{"compound": "Cu (100)/Ba2SnO4 (001) interface", "method": "r²SCAN+rVV10 with HSE06 band edges", "remark": "this method failed a lab check: a barrier's change between two metals on one substrate", "Schottky barrier Φn [eV]": 1.15, "Schottky barrier Φp [eV]": 3.27}
{"compound": "W3Os electrode on a-HfSiO4", "method": "DFT-r2SCAN", "remark": "a learned potential made the glass", "Φm,vac (separated metal slab) [eV]": 4.27, "unrelaxed Wad [J m⁻²]": 2.04}
{"compound": "Fm-3m Ni(100) on P2/c InNbO4(11-1)", "method": "r²SCAN+rVV10 with HSE06 band edges", "remark": "this method failed a lab check: a barrier's change between two metals on one substrate", "Schottky barrier Φn [eV]": 1.31, "Schottky barrier Φp [eV]": 3.56}
{"compound": "Fd-3m ZnAl2O4(111) on Fd-3m MgAl2O4(111), fit 3", "method": "r²SCAN+rVV10 with HSE06 band edges", "band offset VBM(ZnAl2O4) − VBM(MgAl2O4) [eV]": 0.519, "band offset CBM(ZnAl2O4) − CBM(MgAl2O4) [eV]": -0.711}
{"compound": "ScSi (010)/RbHgF3 (110) interface", "method": "r²SCAN+rVV10", "closest atomic contact across the interface [Å]": 1.93, "interfacial dipole energy [eV]": -2.43}
{"compound": "Ba2CaWO6 (112)/Zn2SnO4 (010) [spinel (110)] heterointerface", "method": "r²SCAN+rVV10 with HSE06 band edges", "band offset VBM(Ba2CaWO6) − VBM(Zn2SnO4) [eV]": -0.0414, "band offset CBM(Ba2CaWO6) − CBM(Zn2SnO4) [eV]": 1.39}
{"compound": "In0.9375Ga0.0625P/In0.6875Al0.3125As on In0.625Al0.375As(001)", "method": "HSE06 with spin–orbit coupling", "band offset CBM(In0.6875Al0.3125As) − CBM(In0.9375Ga0.0625P) [eV]": -0.0433, "band offset VBM(In0.9375Ga0.0625P) − VBM(In0.6875Al0.3125As) [eV]": -0.250, "theoretical band gap Eg of In0.9375Ga0.0625P [eV]": 1.28, "theoretical band gap Eg of In0.6875Al0.3125As [eV]": 0.990}
{"compound": "Ba2TiO4 (010)/Cu2O (111) interface", "method": "r²SCAN+rVV10", "W_sep [J m⁻²]": 1.19, "closest atomic contact across the interface [Å]": 1.82, "interfacial dipole energy [eV]": -2.27}
{"compound": "P4/mmm NbIr(110) on F-43m InP(110)", "method": "r²SCAN+rVV10 with HSE06 band edges", "remark": "this method failed a lab check: a barrier's change between two metals on one substrate", "Schottky barrier Φn [eV]": 0.298, "Schottky barrier Φp [eV]": 1.08}
{"compound": "R-3m Bi(0001) on I4/m Hf5Te4(110)", "method": "r²SCAN+rVV10", "W_sep [J m⁻²]": 0.525, "closest atomic contact across the interface [Å]": 3.13, "contact potential [eV]": 0.303}
{"compound": "KTaO3 (110)/Pb3O4 (100) interface", "method": "r²SCAN+rVV10", "W_sep [J m⁻²]": 1.04, "closest atomic contact across the interface [Å]": 2.01, "interfacial dipole energy [eV]": 0.331}
{"compound": "InGaN2 (100) [wurtzite (11-20)]/AlAs (110) interface, coincidence cell 2", "method": "r²SCAN+rVV10", "W_sep [J m⁻²]": 1.46, "closest atomic contact across the interface [Å]": 1.80, "interfacial dipole energy [eV]": -0.548}
{"compound": "Ba4Sb2O (101)/TlBiTe2 (0001) interface", "method": "r²SCAN+rVV10", "W_sep [J m⁻²]": 0.772, "closest atomic contact across the interface [Å]": 3.21, "interfacial dipole energy [eV]": -1.36}
{"compound": "Pt (111)/PbTe (100) interface", "method": "r²SCAN+rVV10", "closest atomic contact across the interface [Å]": 2.64, "interfacial dipole energy [eV]": 1.81}
{"compound": "CuPd (110)/ZrN (001) stack", "method": "r²SCAN+rVV10", "W_sep [J m⁻²]": 2.94, "metal–substrate work of adhesion Wa (not exceeding 2σ_metal) [J m⁻²]": 2.94, "contact angle (CA) [°]": 59.5, "interface spacing [Å]": 2.37}
{"compound": "SrAg5 (10-10)/hexagonal MoS2 (0001) interface, coincidence cell 2", "method": "r²SCAN+rVV10", "remark": "this method failed a lab check: work of separation", "W_sep [J m⁻²]": 0.946}
{"compound": "hexagonal NbN (10-10)/GeAsSe (001) interface, coincidence cell 2", "method": "r²SCAN+rVV10", "closest atomic contact across the interface [Å]": 3.15, "interfacial dipole energy [eV]": 0.0432}
{"compound": "TiO2 (110) (P42/mnm)/TeO3 (12-32) heterointerface", "method": "r²SCAN+rVV10 with HSE06 band edges", "band offset VBM(TiO2) − VBM(TeO3) [eV]": 0.224, "band offset CBM(TiO2) − CBM(TeO3) [eV]": 0.452}
{"compound": "FeB (110)/PdCoO2 (01-12) interface", "method": "r²SCAN+rVV10", "W_sep [J m⁻²]": 2.67, "closest atomic contact across the interface [Å]": 1.41, "contact potential [eV]": -0.224}
{"compound": "TiNb3O6 (10-11)/CuInS2 (110) heterointerface", "method": "r²SCAN+rVV10 with HSE06 band edges", "band offset VBM(TiNb3O6) − VBM(CuInS2) [eV]": -0.123, "band offset CBM(TiNb3O6) − CBM(CuInS2) [eV]": 0.0374}
{"compound": "Ag (110)/Ca3SiO (100) interface", "method": "r²SCAN+rVV10", "closest atomic contact across the interface [Å]": 2.39, "interfacial dipole energy [eV]": 2.22}
{"compound": "WSi2N4 on HfNBr", "method": "r²SCAN+rVV10 with HSE06 band edges", "band offset CBM(WSi2N4) − CBM(HfNBr) [eV]": 1.09}
{"compound": "F-43m ZnS(110) on P42/mnm TiO2(100)", "method": "r²SCAN+rVV10", "W_sep [J m⁻²]": 0.243, "closest atomic contact across the interface [Å]": 2.11, "interfacial dipole energy [eV]": 0.209}
{"compound": "AcVO3", "space_group": "Pm-3m", "method": "DFT-r2SCAN", "−ΔE for reaction with Mg(s) [eV per Mg atom]": 1.01, "first-step mass gain due to Mg uptake [%]": 11.2}